Simulation summary

SrCaNCl (space group P-3m1) was studied in DFT-LDA, where its mean electron mass equals 0.69 electron masses. Within r2SCAN meta-GGA, Sr2Fe2OS2H2 (space group I4/mmm) is found to have a volume of 15.9 Å³ per atom. Within DSH+SOC, Lu3Se2SF3 (space group R32) is found to have a calculated smallest direct gap of 2.964 eV. InGaBi2S2 (space group Cm) (under +2.25% shear between [001] and [010]) was studied in SevenNet-0+D3(BJ) (machine-learned potential), where its lowest optical phonon at the zone centre (negative if imaginary) equals 22.47 cm⁻¹. Cs2PbZnF6 (space group Fm-3m) (lattice fixed to that of Rb2PbZnF6) was studied in DFT (PBEsol), where its static permittivity equals 11.4. Si2Te (space group Cmcm) (external pressure of 2 GPa) was studied in r2SCAN+rVV10 (remark: without LO-TO splitting), where its top optical phonon equals 511 cm⁻¹. Within optB88-vdW, chalcopyrite ZnSiSb2 ((100) biaxial strain, ε = +1%) is found to have a volume of 28.6 Å³ per atom. Within HSE06 hybrid DFT, Ca2MgN2 (space group C2/m) (+0.5% biaxial strain in the (001) plane) is found to have a calculated band gap of 1.15 eV.